Computed values

[hybrid DFT (HSE06)] InGaZnO4 (indium gallium zinc oxide) (space group P2/m), Zn vacancy, Ga and Zn ordered in rows, charge +1, spin 1/2, about C1 symmetry, nucleus: O with 1 O at 1.32 Å, 1 Ga at 2.03 Å and 1 Zn at 2.18 Å, 1.32 Å from the atom with the most spin (remark: the state is in doubt): principal ¹⁷O hyperfine value (smallest in size) = 20.7 MHz, principal ¹⁷O hyperfine value (middle in size) = 25.5 MHz, principal ¹⁷O hyperfine value (largest in size) = -166 MHz, core-polarization part of the isotropic ¹⁷O hyperfine coupling = 51.1 MHz
[transition-state theory on HSE06-D3(BJ)//r2SCAN+rVV10] methylated amorphous SiO2 with 2.8 Si-CH3/nm² and 1.4 OH/nm² (model of SiOCH), phenol adsorbed, 1.45 nm² surface unit cell (remark: not checked against measurements; one patch of a glass that a learned potential made; the slab may have a lower form): Arrhenius activation energy of molecular desorption (250 °C) = 0.82 eV, log10 of the rate constant of molecular desorption in s⁻¹ (150 °C) = 7.7, log10 of the rate constant of molecular desorption in s⁻¹ (250 °C) = 9.6, log10 of the rate constant of molecular desorption in s⁻¹ (350 °C) = 10.8, log10 of the rate constant of molecular desorption in s⁻¹ (450 °C) = 11.7
[r2SCAN-D4//ωB97X-D3(BJ)] dissociative (e,2e) reaction of gas-phase Ga(GeH3)Cl2 leading to atomic Cl and rearranged Ga(GeH3)Cl⁺ (remark: not checked against measurements): thermochemical threshold energy at 0 K = 10.84 eV
[r2SCAN+rVV10] otherwise unpassivated Si(001)-(2×1), reaction SiHCl2* → SiCl2* + H* (decomposition of an adsorbed fragment; the group's H moves to a surface Si atom that is three or more bonds from its site, and its Si atom bonds to a surface Si atom that is two bonds from its site) at the two atoms of one dimer (Si-SiHCl2 and Si-H), surface cell area 2.36 nm² (remark: not checked against measurements): reaction energy = -0.97 eV
[rev-vdW-DF2] dissociation step *SiHN(CH3)2 → *N(CH3)2 + *SiH on the (100) facet of CoSi terminated by both Co and Si (remark: this method missed its lab check): activation barrier from the adsorbed reactant = 0.96 eV
[harmonic transition-state theory on RPBE//rev-vdW-DF2] the reaction Si2H6* → 2 SiH3* on Mo(110) precovered with 4.5 N(CH3)2 per nm², 1.12 nm² cell (remark: it may split as it lands; only an estimate, as no saddle converged; the reactant is unbound in this method, so this means little): log10 of the forward rate constant in s⁻¹ (200 °C) = -10.1, log10 of the forward rate constant in s⁻¹ (300 °C) = -6.7, log10 of the forward rate constant in s⁻¹ (400 °C) = -4.3
[rev-vdW-DF2//r2SCAN+rVV10] (0001) surface of ruthenium carrying 4.0 Br per nm² on the terrace, etch step *RuBr + *Br → RuBr2(g) (the Ru is an adatom, and takes Br from the terrace), surface unit cell of 1.01 nm² (remark: not checked against measurements; a higher saddle may lie on the way; the open-shell product is less sure): overall barrier (largest rise from any state to a later one, desorption included) = 5.41 eV
[r2SCAN+rVV10] amorphous Si3N4 with 4.3 NH2 and 4.3 NH per nm², etch step (*N)2Si(OH)2 + H2O(g) → (*N)Si(OH)3 + *NH (H2O breaking the Si-N back bond; once the site has reacted with 1 H2O), at the Si that starts bonded to O at 1.63, O at 1.66, N at 1.75 and N at 1.79 Å, whose 1.75 Å bond breaks, 1.16 nm² cell (remark: this method missed its lab check on barriers; its edge-sharing tetrahedra may be unusually reactive; one patch of a glass that a learned potential made; one site of one small amorphous model; the surface is metastable, as it has a lower form): activation barrier (from the adsorbed state) = 1.80 eV, transition-state energy (relative to the separated reactants) = 1.19 eV, reverse barrier = 1.13 eV
[r2SCAN+rVV10] hydroxylated monoclinic HfO2(-111) slab carrying 2.3 bridging and 2.3 terminal OH groups per square nanometer, band of the bend of OH bonded to two Hf (mixed with the antisymmetric Hf-O stretch of O bonded to three Hf; the 3rd highest in wavenumber of 5 such; one mode per cell) at the reacting site after the step O-HfCl3* + H2O → O-HfCl2(OH)* + HCl (earlier: HfCl4 binds at O-H and loses Cl as HCl), 1.3 nm² supercell (remark: not checked against measurements; the product may have lower forms): infrared intensity (per cell, field normal to the surface) = 0.0 km/mol
[r2SCAN+rVV10] hydroxylated α-Al2O3(0001) with 15.3 bridging OH/nm², after substitution of 0.7 OH/nm² by Br, surface unit cell of 1.37 nm² (remark: from a provisional projection): mean ICOHP of the intact back bonds to O before the modification (surface Al bonded to 1 Br of the added atoms) = -4.72 eV, mean ICOHP of the intact back bonds to O after the modification (surface Al bonded to 1 Br of the added atoms) = -5.00 eV
[r2SCAN+rVV10] clean AlN(10-10), reaction Ga (adatom) + Al (top layer) → Ga (top layer) + Al (adatom) (an adatom's exchange into the top layer), 1.23 nm² cell (remark: not checked against measurements): activation barrier = 2.41 eV, reverse barrier = 0.71 eV
[RPBE + Boltzmann transport] Ag5Ba (space group P6/mmm) (remark: the same calculation in r2SCAN missed its lab check): phonon-limited resistivity at 295 K (along a) = 35.0 μΩ cm, phonon-limited resistivity at 295 K (along c) = 11.4 μΩ cm, phonon-limited resistivity at 295 K (averaged over directions) = 20.7 μΩ cm
[r2SCAN+rVV10] a free-standing (001) film of 12 cation layers cut from polar orthorhombic (Pca21) Hf0.5Zr0.5O2, polar axis c, Hf and Zr in alternate planes, 1×2 cell, with 1 × (O²⁻ added on the positive face and O²⁻ taken off on the negative face) per 53 Å² cell (remark: not checked against measurements; rough, as the bare film leaves this phase): energy change from the bare film (per pair of charges put on the faces, negative if favorable) = 0.759 eV
[r2SCAN on r2SCAN+rVV10 geometries] gaseous trimethyl(methylcyclopentadienyl)platinum (Pt(MeCp)Me3), C atom (bonded to H, 2 C and Pt; C-C 1.43 Å, C-Pt 2.33 Å; one of 2 alike), isolated molecule: Bader charge of C (ground state) = -0.12 e, Bader charge of C (with the core hole, counting its charge) = -1.24 e
[PBE0-D3(BJ) on r2SCAN+rVV10 geometries] Si28B6P4O75 glass (a borophosphosilicate with Si, B and P in the atomic proportions 14:3:2), reaction B-O + H2O → B-OH + H-O of one molecule with one B-O bond, one representative bond, r = 1.38 Å, attacked atom B (neighbors O ×3), leaving atom O (neighbors B ×1, P ×1, bond angle 142°) (remark: the same calculation in r2SCAN+rVV10 missed its lab check on reaction energies; the glass is a bond-switching model): reaction energy (from the free gas and the empty glass, negative if favourable) = -0.27 eV
[ωB97X-D3(BJ)] the product complex of the gas-phase reaction Si(CH3)3(NHSi(CH3)3) + Si(OH)(OSiH3)3 → Si(OH)(CH3)3 + Si(CH3)3(NHSi(OSiH3)3), singlet; second reactant: a molecular model of a lone silanol; surface modeled: silica: Si-N distance (bond that the reaction breaks) = 4.16 Å, Si-N Mayer bond order (bond that the reaction breaks) = 0.00, Si-O distance (bond that the reaction breaks) = 3.09 Å, Si-O Mayer bond order (bond that the reaction breaks) = 0.07, Si-O distance (bond that the reaction forms) = 1.66 Å, Si-O Mayer bond order (bond that the reaction forms) = 1.10
[detailed balance with unit sticking on r2SCAN+rVV10//rev-vdW-DF2] CH3CH2CH3 on W(110) (remark: the same calculation in rev-vdW-DF2 missed its lab check on binding energies): log10 of the desorption rate constant in s⁻¹ (200 °C) = 10.5, log10 of the desorption rate constant in s⁻¹ (300 °C) = 11.3, log10 of the desorption rate constant in s⁻¹ (400 °C) = 11.8
[HSE06 ΔSCF on r2SCAN geometries] amorphous InGaZnO_x (In/Ga/Zn molar ratio 3/2/1), O atom (of a hydroxyl; neighbours Zn at 2.10 Å (which has 5 O), In at 2.30 Å (5 O), In at 2.47 Å (6 O), In at 2.58 Å (6 O); H at 0.975 Å; 0.97 Å from the defect) at interstitial H (charge -1; as a hydroxyl; nearest metals Zn at 2.3 Å, Ga at 2.5 Å, In at 2.7 Å, In at 2.7 Å and In at 2.7 Å) (remark: a learned potential made the glass; it may ionize in a larger cell; metals trap two of the electrons, and in HSE06 such forms are almost never as stable as charge +1; includes a lasting rearrangement of the glass; without the cell's charged background, about 0.2 eV higher per unit of positive charge): core-level O 1s binding-energy shift (relative to its element's mean in the defect-free film) = 0.35 eV
[DFT (r2SCAN)] bixbyite In2O3 (space group Ia-3), Re on In's site, in its lowest form at each charge (remark: the supercell may bias an open shell's anisotropy; not checked against measurements): slope of the formation energy with tensile biaxial strain in the (001) plane (charge +3, Fermi level at the valence band top, minimum over orientations) = -45 meV/%, slope of the formation energy with tensile biaxial strain in the (001) plane (charge +3, Fermi level at the valence band top, maximum over orientations) = -7 meV/%, slope of the formation energy with tensile strain under uniaxial stress along [110] (charge +3, Fermi level at the valence band top, minimum over orientations) = -22 meV/%, slope of the formation energy with tensile strain under uniaxial stress along [110] (charge +3, Fermi level at the valence band top, maximum over orientations) = -2 meV/%
[HSE06 + Boltzmann transport with a constant mean free path] Al2NiSc (space group Cmcm), r2SCAN cell and atomic positions, with b > c > a (remark: the same calculation in r2SCAN missed its lab check; so anisotropic that a polycrystal's value can lie far from the mean): apparent carrier density from the size of the mean Hall coefficient at 295 K = 2.79 ×10²² cm⁻³, Hall mobility at 295 K per nm of mean free path = 1.41 cm²/(V s)